DFT results

Task: estimate the r2SCAN meta-GGA result for an O atom (bonded to 1 In, 1 Ga and 2 Zn; 2.83 Å from the defect) at an O vacancy (charge 0; the missing O was bonded to 1 In, 1 Ga and 2 Zn; nearest metals In at 1.7 Å, Zn at 1.9 Å, Zn at 2.2 Å, Ga at 2.6 Å and In at 3.6 Å) in amorphous In-Ga-Zn oxide (In:Ga:Zn = 3:2:1) (remark: such values missed their lab check; a learned potential made the glass; includes a lasting rearrangement of the glass).
Answer: C_Q(¹⁷O) -4.30 MHz and electric-field-gradient (EFG) asymmetry η 0.39

Q: What does LAK on r2SCAN geometries give for an O atom (bonded to 3 In at 2.07 to 2.20 Å) in a-In-Ga-O (cation ratio In:Ga = 2:1) (no defects, quench #4) (remark: such values missed their lab check; a learned potential made the glass)?
A: The C_Q(¹⁷O) is 2.39 MHz.

Q: What does LAK on r2SCAN geometries give for an O atom (bonded to 3 Ga at 1.87 to 1.98 Å) in amorphous In-Ga-Zn oxide (In:Ga:Zn = 1:4:1) (defect-free, quenched sample 4) (remark: such values missed their lab check; a learned potential made the glass)?
A: The C_Q(¹⁷O) is 5.59 MHz.

Task: estimate the LAK on r2SCAN geometries result for an O atom (bonded to 1 In and 2 Ga at 1.81 to 2.05 Å) in a-In-Ga-O (cation ratio In:Ga = 1:5) (no defects, quench #4) (remark: such values missed their lab check; a learned potential made the glass).
Answer: C_Q(¹⁷O) 5.74 MHz